Calculated properties

Sr4InGa3 (Pmm2) by r2SCAN -> elastic stiffness C11 62.3 GPa, elastic stiffness C12 22.7 GPa, elastic stiffness C13 20.1 GPa, elastic stiffness C22 44.0 GPa, elastic stiffness C23 22.5 GPa, elastic stiffness C33 43.9 GPa
Ca4MnN4 (Pnma) by r2SCAN -> elastic stiffness C44 52.6 GPa, elastic stiffness C55 37.7 GPa, elastic stiffness C66 43.7 GPa
La2YMgC (P4/mmm) by r2SCAN -> elastic stiffness C11 95.8 GPa, elastic stiffness C12 21.5 GPa, elastic stiffness C13 36.7 GPa, elastic stiffness C33 113 GPa, elastic stiffness C44 37.0 GPa, elastic stiffness C66 30.2 GPa
LaFe3Al2 (P6/mmm) by r2SCAN -> elastic stiffness C11 166 GPa, elastic stiffness C12 65.2 GPa, elastic stiffness C13 47.0 GPa, elastic stiffness C33 201 GPa, elastic stiffness C44 62.0 GPa
La2BiSb (R-3m) by r2SCAN+rVV10 -> elastic stiffness C11 95.4 GPa, elastic stiffness C12 28.2 GPa, elastic stiffness C13 41.6 GPa, elastic stiffness C33 82.2 GPa, elastic stiffness C44 46.9 GPa, elastic stiffness C14 18.8 GPa
Sr3Sn2As4 (P2_1/c) by r2SCAN+rVV10 -> elastic stiffness C44 37.1 GPa, elastic stiffness C55 36.1 GPa, elastic stiffness C66 28.4 GPa, elastic stiffness C15 -11.7 GPa, elastic stiffness C25 8.7 GPa, elastic stiffness C35 -0.5 GPa
NH4Ge3O4(BO4) (P-1) by r2SCAN -> elastic stiffness C11 144 GPa, elastic stiffness C12 25.8 GPa, elastic stiffness C13 42.1 GPa, elastic stiffness C22 89.7 GPa, elastic stiffness C23 35.0 GPa, elastic stiffness C33 97.2 GPa
potassium dihydrogen phosphate (KH2PO4) (P-1) by r2SCAN -> elastic stiffness C44 11.5 GPa, elastic stiffness C55 14.8 GPa, elastic stiffness C66 14.3 GPa, elastic stiffness C14 -1.7 GPa, elastic stiffness C15 -0.9 GPa, elastic stiffness C16 5.0 GPa
Sr2HfZrP4 (P2/m) by r2SCAN -> elastic stiffness C11 151 GPa, elastic stiffness C12 39.3 GPa, elastic stiffness C13 51.0 GPa, elastic stiffness C22 152 GPa, elastic stiffness C23 51.2 GPa, elastic stiffness C33 152 GPa
BaAgF6 (P-1) by r2SCAN -> elastic stiffness C45 3.6 GPa, elastic stiffness C46 3.6 GPa, elastic stiffness C56 7.8 GPa
Y2CuInSe4 (Cmcm) by r2SCAN+rVV10 -> elastic stiffness C44 18.8 GPa, elastic stiffness C55 26.5 GPa, elastic stiffness C66 41.4 GPa
AgCrTiS4 (P2/m) by r2SCAN -> elastic stiffness C44 5.0 GPa, elastic stiffness C55 12.4 GPa, elastic stiffness C66 43.0 GPa, elastic stiffness C15 0.1 GPa, elastic stiffness C25 -3.1 GPa, elastic stiffness C35 -5.3 GPa
RhCu2Zn5 (I4/mmm) by r2SCAN -> elastic stiffness C11 188 GPa, elastic stiffness C12 107 GPa, elastic stiffness C13 131 GPa, elastic stiffness C33 169 GPa, elastic stiffness C44 99.6 GPa, elastic stiffness C66 67.8 GPa
Ho2RhIn8 (P4/mmm) by r2SCAN -> elastic stiffness C11 124 GPa, elastic stiffness C12 44.0 GPa, elastic stiffness C13 49.3 GPa, elastic stiffness C33 121 GPa, elastic stiffness C44 32.0 GPa, elastic stiffness C66 30.8 GPa
iron oxyfluoride (FeOF) (Pnma) by r2SCAN+U -> elastic stiffness C44 48.1 GPa, elastic stiffness C55 25.2 GPa, elastic stiffness C66 58.1 GPa
MgGa2TeSe3 (P1) by r2SCAN+rVV10 -> elastic stiffness C11 54.4 GPa, elastic stiffness C12 24.8 GPa, elastic stiffness C13 33.2 GPa, elastic stiffness C22 54.8 GPa, elastic stiffness C23 32.7 GPa, elastic stiffness C33 54.1 GPa